CuYP2S6 monolayer, CuInP2S6 structure type, uniform polarization reversal at fixed lattice, starting with the dipole pointing up, s is the path length over all atoms by r2SCAN+rVV10 (remark: not checked against measurements) => signed offset of the mobile cation above the layer's midplane at s = 0.29 Å 1.00 Å, signed offset of the mobile cation above the layer's midplane at s = 0.58 Å 0.74 Å, signed offset of the mobile cation above the layer's midplane at s = 0.9 Å 0.48 Å, signed offset of the mobile cation above the layer's midplane at s = 1.2 Å 0.24 Å, signed offset of the mobile cation above the layer's midplane at s = 1.51 Å 0.00 Å